Computed values

Formula; Symmetry; Case; Method; Remark; Result
Sr3Ga3Al2; P21/m; neutral Al vacancy, 32-atom cell, from the pure elements; r2SCAN; -; E_f 1.50 eV
cubic hafnium pyrovanadate; Pa3̄; vanadium-site germanium, site fraction 1/8; PBEsol; doubtful: two programs disagree under PBEsol; ΔE_sub 5.08 eV
TiNbCo₄Al₂; P4̄m2; -; vdW-DF; -; electronic DOS in a window of about ±0.4 eV centered on the Fermi energy 0.866 states/eV per atom
DyCd2; P6/mmm; (11-20) surface, 4.9 Å film; PBEsol; -; "nearest-neighbor distance averaged over all atoms 3.045 angstrom; film thickness t from the outermost nuclear positions 2.837 angstrom; minimum nearest-neighbour distance 2.981 angstrom"
Sc₄C₂SbTe(112̄0); P6̄m2; t_film = 3.4 Å; r2SCAN+SOC; doubtful: it includes the strain energy of another functional's geometry; surface energy per unit area 0.87 J m-2
CrPd₅Te; P4/mmm; tellurium-site sulfur, site fraction 1/4; PBEsol; not the ground state; "electronic DOS in a window of about ±0.4 eV centered on the Fermi energy 0.858 states/eV per atom; spin polarisation near the Fermi level 62.85 %; total spin magnetic moment of the cell 14.58 Bohr magnetons; maximum spin magnetic moment on a single atom 3.240 Bohr magnetons"
V₄Mo₃Co; P4/mmm; molybdenum-site tungsten (8-fold site), site fraction 1/12; r2SCAN+rVV10; doubtful: it includes the strain energy of another functional's geometry; ΔE_sub 0.10 eV
CaPdIn₅; P4/mmm; -; r2SCAN; -; "lattice parameter a 4.703 angstrom; length of lattice vector c 7.527 angstrom"
Li2InSbSe4; I-4m2; (100) surface, 13.9 Å film; LDA; doubtful: it includes the strain energy of another functional's geometry; surface energy per unit area 0.40 J m-2
Y₆AsPSb₄; Cmmm; -; CHGNet 0.3.0 (machine-learned potential); -; bulk modulus 50 GPa
MnAl₆; Cmcm; manganese-site arsenic, site fraction 1/4; PBEsol; -; ΔE_sub 2.47 eV
ZrSnS₄; P2₁/m; 2D slab, layer count 1; HSE06+D3; -; calculated energy band gap 2.19 eV
hexagonal magnesium diboride; -; magnesium-site tin, site fraction 1/24; LDA; -; electronic DOS in a window of about ±0.4 eV centered on the Fermi energy 0.221 states/eV per atom
CaAgZn₄; F4̄3m; -; PBEsol; -; electronic DOS in a window of about ±0.4 eV centered on the Fermi energy 0.397 states/eV per atom
In3BiTe4; I4/mmm; (100) surface, 12.5 Å film; HISS; doubtful; electronic DOS in a window of about ±0.2 eV centered on the Fermi energy 0.375 states/eV per atom
CaY₂Pd; P4/mmm; -; r2SCAN; -; "lattice parameter a 3.577 angstrom; length of lattice vector c 9.265 angstrom; theoretical density 4.544 g cm⁻³; nearest-neighbor distance averaged over all atoms 3.156 angstrom; minimum nearest-neighbour distance 3.016 angstrom"